We ran DFT-HSE06 on Cu substituting for B in c-boron nitride (charge -1, spin 1/2, about Cs symmetry, nucleus: B with 4 N at 1.51 to 1.59 Å, 2.57 Å from the atom with the most spin, mean of 2 alike) (remark: in a test radical the isotropic part was over 25% off the all-electron value) and found that its A(¹¹B) principal value (smallest in magnitude) is -0.41 MHz, its intermediate-magnitude principal value of A(¹¹B) is -3.01 MHz, its boron-11 HFC principal value (largest in magnitude) is -3.95 MHz and its core-polarization contribution to the ¹¹B isotropic hyperfine coupling constant is 0.32 MHz.